[r²SCAN] amorphous In2O3, In atom (bonded to 6 O; 3.50 Å from the defect) at an O vacancy (charge 0; the missing O was bonded to 3 In; nearest metals In at 1.8 Å, In at 2.0 Å, In at 2.6 Å, In at 3.5 Å and In at 3.8 Å) (remark: not checked against measurements; a learned potential made the glass; the structure isn't a minimum in HSE06; with the core hole its sign may differ): In 1s binding energy shift in the initial-state approximation, relative to the In mean in the pristine film = -0.26 eV, initial-state ΔBE(In 1s) vs. the same atom without the defect = 0.05 eV
[rev-vdW-DF2] CH3C(CH2)N_ad → CH3CN_ad + CH2_ad on N-precovered CoSi2(111) (Si-term., 5.4 N_ad/nm²), in-plane cell area 1.12 nm² (remark: the layer has a lower arrangement that the search missed; the barrier may be too high, as the path starts above the reactants' lowest state; the surface itself rearranges; may include a further rebuilding of the surface; the layer is metastable): transition-state C–C bond length for the bond being broken = 2.05 angstrom, modulus of the imaginary harmonic frequency of the transition structure on a rigid slab = 295 cm⁻¹, Bader charge on the adsorbate in the transition state (net) = -1.61 e, ΔE_ZPE‡ for the forward reaction = -0.11 eV
[RPBE//rev-vdW-DF2] reaction iPr-dad* → CH3CH(CH3)NCHCH* + CH3CH(CH3)N* on Al-terminated NiAl(100), iPr-dad: 1,4-diisopropyl-1,4-diazabutadiene: forward activation barrier from the adsorbed reactant = 0.62 eV, saddle-point energy with respect to the gaseous reactant = -1.46 eV
[r²SCAN] initially bare Al(110), then modified (added O: 26.7 per nm²), recoil ejection of O from the surface, kick along the outward normal to the O atom, which has 2 O-Al bonds to the surface and is outermost, 0.90 nm² cell at 0 K (remark: this method missed its lab check on differences between elements' cohesive energies): ΔE for removal of neutral O to infinity (all atoms frozen) = 8.98 eV
[HSE06 on r2SCAN geometries] a-In-Zn-O (cation ratio In:Zn = 1:2), Zn atom (bonded to 4 O; 2.76 Å from the defect) at an O vacancy holding one H (charge +1; as H on metal; the missing O was bonded to 1 In and 3 Zn; nearest metals Zn at 1.7 Å, Zn at 2.0 Å, Zn at 2.3 Å, In at 2.8 Å and In at 3.1 Å) (remark: such values missed their lab check; a learned potential made the glass; includes a lasting rearrangement of the glass; the sign means little, as η is near 1): C_Q (e²qQ/h) of ⁶⁷Zn = -13.2 MHz
[r2SCAN+rVV10//rev-vdW-DF2] the reaction Cu(CH3N(CH3)CH2C(CH3)O)* → Cu* + CH3N(CH3)CH2C(CH3)O* on Al/Cu-terminated η2-CuAl(001) (axes b < c < a) (remark: this method puts whole depositions too far uphill): reaction energy relative to isolated adsorbed species, without coadsorbate interactions = 0.07 eV
[PBEsol on HSE06 geometries] m-HfO2, Ag substituting for Hf, charge +2, spin 1/2, about C1 symmetry, nucleus: O with 3 Hf at 2.15 to 2.21 Å, with the most spin: a_iso(¹⁷O) = -22.1 MHz, ¹⁷O dipolar hyperfine coupling T (A∥ = a_iso + 2T) = -78.7 MHz, ¹⁷O nuclear quadrupole coupling e²Qq/h = -7.25 MHz, Voronoi atomic spin population ρ = 0.519 electrons
[RPBE//r2SCAN+rVV10] hydroxylated wurtzite ZnO(0001) with 5.6 bridging OH/nm², reaction O-H* + Zn(acac)2 → O-Zn(acac)* + Hacac (first ligand exchange), A = 1.08 nm² per surface cell (remark: r2SCAN+rVV10 missed its lab check on barriers; the polar slab has an unscreened field): E_a,overall incl. desorption (largest energy increase from any state to a later one) = 1.37 eV
[r2SCAN molecular dynamics] AlN(10-10) fully terminated with OH on the top Al atoms and H on the top N atoms, one per atom, recoil ejection of NH from the surface, COM kick to NH along the outward normal, E_recoil = 10.84 eV, 3 N-Al bonds to slab, group's N at depth 2.25 Å from topmost atom, A_cell = 0.93 nm², T = 0 K, one run: peak restoring force F_max on NH = 8.00 eV/Å, outward z-displacement of NH at the point of maximum force = 0.98 angstrom, NH exit angle relative to the normal as it clears the surface = 13 °, lateral center-of-mass kinetic energy of NH upon detachment from the surface = 0.02 eV, E_kin (rot. + vib.) of the outgoing NH as it escapes the surface = 0.01 eV, total kinetic energy of the slab atoms at the moment the NH comes clear = 1.53 eV
[rev-vdW-DF2//r2SCAN+rVV10] Ru(10-10) with 1.1×10¹⁴ cm⁻² F adsorbed on the terrace, etch step *Ru + *F → RuF(g) (the Ru is an adatom, and takes F from the terrace), surface area of 0.92 nm² per cell (remark: not checked against measurements; its electronic state is in doubt; r2SCAN+rVV10's magnetism here may be an artefact): ΔE_rxn before desorption of the products = 0.14 eV, reaction energy, final state the adsorbed product in its most stable form found = -0.38 eV
[r2SCAN+rVV10] Fe_6 cluster on the clean TaC(100) surface, most stable isomer not lying flat on the surface: d_min(Fe-Fe) in the cluster = 2.35 angstrom, closest contact with a surface C atom = 1.87 angstrom, Σq_Bader over the cluster atoms = 0.66 e, Hirshfeld-partitioned net spin moment on the supported cluster = 18.0 Bohr magnetons, adhesion energy of the cluster to the support, without cluster relaxation energy (positive = attractive) = 12.17 eV
[PBEsol on HSE06 geometries] α-Al2O3 [R-3c], Hf–F defect pair (Hf_Al–F_O), charge +1, spin 1/2, about C1 symmetry, nucleus: Al with 6 O at 1.81 to 1.99 Å, 3.55 Å from the atom with the most spin (remark: the isotropic part lacks core polarization): ²⁷Al Fermi contact coupling A_iso = 28.9 MHz, axial part b of the aluminum-27 hyperfine interaction (A∥ = A_iso + 2b) = 1.36 MHz
[PBEsol + harmonic transition-state theory on rescaled r2SCAN geometries and vibrations] molybdenum silicide (Mo3Si) [Pm-3n], N diffusing interstitially (remark: not checked against measurements): log10 of the diffusion coefficient in m²/s at 100 °C = -15.4, log10 of the diffusion coefficient in m²/s at 400 °C = -11.6, log10 of the diffusion coefficient in m²/s at 800 °C = -9.8, apparent activation energy of the diffusion coefficient at 400 °C = 0.64 eV, common logarithm of the diffusion frequency factor D₀ in m²/s at 400 °C = -6.8
[transition-state theory on r2SCAN+rVV10] single In adatom at a triangular-microfacet step edge (B step) on the (111) face of Au (remark: this method missed its lab check on barriers): rate constant k(25 °C) per path for hops along the step's lower edge = 1.2e+09 s⁻¹, rate constant k(100 °C) per path for hops along the step's lower edge = 5e+09 s⁻¹, rate constant k(250 °C) per path for hops along the step's lower edge = 2.5e+10 s⁻¹, rate constant k(400 °C) per path for hops along the step's lower edge = 6.3e+10 s⁻¹
[GGA-PBEsol] β-Si3N4(0001) with 6.0 NH2 and 6.0 NH per nm², band of the Si-N stretch of NH2 bonded to Si (2 modes per cell) at the reacting site after the step N-H* + Mo(NtBu)2(NMe2)2 → N-Mo(NtBu)2(NMe2)* + HNMe2, 1.5 nm² cell (remark: the product may have lower forms): mean length of the bonds involved in the stretch = 1.727 angstrom
[HSE] hafnium zirconium oxide (HfZrO4) [Pc], W–Al defect pair (W_Hf–Al_Zr), polar orthorhombic phase, Hf and Zr in alternate (001) planes, charge +2, spin 1/2, about C1 symmetry, nucleus: O with 1 W at 1.97 Å and 2 Zr at 2.09 to 2.39 Å, 2.7 Å from the atom with the most spin: p-orbital spin population in the atom's PAW sphere = 0.035 electrons
[GGA-PBEsol] α-cristobalite SiO2(101) with 4.9 single silanols per nm², band of the symmetric C-H stretch of CH3 bonded to Si (3 modes per cell) at the reacting site before the step O-SiMe3* + AlMe3 → O-AlMe2* + SiMe4 (earlier: SiMe3(NMe2) binds at O-H and loses NMe2 as HNMe2), 1.6 nm² cell: mean length of the bonds involved in the stretch = 1.104 angstrom
[DD-PBE0 on HSE06 geometries] ZrSiO4 [I41/amd], vacancy–P defect pair (v_O–P_Si), charge 0, spin 1/2, about Cs symmetry, nucleus: Zr with 7 O at 2.15 to 2.29 Å, with the most spin: Voronoi atomic spin population ρ = 0.486 electrons
[r2SCAN+rVV10] otherwise H-covered Ge(001)-2×1 at ε∥ = +1.5%, reaction B2H6(g) → BH3* + BH3(g) (dissociative adsorption) at the two atoms of one dimer (bare Ge and bare Ge), A = 2.64 nm² per surface cell (remark: this method missed its lab check on barriers; a lower path may exist; no saddle was found): activation barrier relative to the adsorbed state = 1.34 eV, E_a,overall incl. desorption (largest energy increase from any state to a later one) = 1.34 eV
[HISS] V_Ge near the HfO2/Ge(001) interface, 0.5 Å into the Ge from interface 1, the upper (001) face of Ge against HfO2, at a site bonded to 2 Ge + 2 O, Fermi level at the VBM of Ge, against Ge (remark: one site in one model; includes a wider rearrangement of the stack; not converged with the cell's size; not checked against measurements): E_form(q = -2) = 2.97 eV, E_form(q = -3) = 4.06 eV, E_form(q = -4) = 5.35 eV
[ωB97M-V/C-PCM//B3LYP-D4] H2C2O4-mediated scission of the In–O bond of the In2O3 cluster model In(OH)2(H2O)-OIn(OH)2(H2O) in water, 3 additional explicit water molecules, 1 M etchant, pathway in which the metal first binds the incoming group (remark: this method missed its lab check; the change with temperature is unreliable; the metal has fewer neighbors than in many solids, so may react far more easily than its film; the metal may hold too few waters; ωB97M-V's barriers on metals are below measured ones; forms with a further bridge, which can be much lower, were left out): log10 of the Eyring rate constant per bond (s⁻¹) at 80 °C and 1 M etchant = 4.2
[DD-PBE0 on HSE06 geometries] C [Fd-3m], Au on C's site, charge -1, spin 1, about C3v symmetry, nucleus: C with 4 C at 1.52 to 1.55 Å, 3.94 Å from the atom with the most spin, mean of 6 alike: ¹³C isotropic hyperfine parameter a_iso = 18.1 MHz, dipolar part of the ¹³C hyperfine interaction, (A∥ − A_iso)/2 = 1.80 MHz, Voronoi atomic spin population ρ = 0.030 electrons
[ωB97X-D3(BJ)] the gas-phase protolysis SiBr4 + (CH3)3CNH2 → SiBr3NHC(CH3)3 + HBr: ΔS‡ (298 K, 1 bar, singlet path, vs. separated reactants) = -180.3 J/(mol K), ZPE contribution to ΔH‡ relative to the separated reactants on the singlet surface = 6.0 kJ/mol
[LAK on r2SCAN geometries] a-In-Ga-O (cation ratio In:Ga = 2:1), Ga atom (bonded to 6 O; 3.48 Å from the defect) at an O vacancy holding one H (charge -1; as H on metal; the missing O was bonded to 2 In and 1 Ga; nearest metals Ga at 1.9 Å, In at 2.1 Å, In at 2.3 Å, In at 3.2 Å and Ga at 3.3 Å) (remark: such values missed their lab check; a learned potential made the glass; metals trap two of the electrons, and in HSE06 such forms are almost never as stable as charge +1): ⁷¹Ga quadrupole coupling C_Q (eQV_zz/h) = 27.1 MHz